Calculations on Al replacing Ru at the coincidence interface between RuAl(110) and Ti(0001) (a single antisite atom per 1.26 nm², 10:18 in-plane cell ratio, misoriented by 5.3°, Ti strained -2.2%/-4.2%) with r2SCAN (remark: not checked against measurements; an idealized interface, with no sites tried inside the Ti; a lower structure may exist; a lower, rearranged form isn't counted; the conductor would break within itself first) yield a ΔE_seg^s, bulk RuAl substitutional site → RuAl fracture surface, antisite atom (negative if segregation is favored) of -1.03 eV.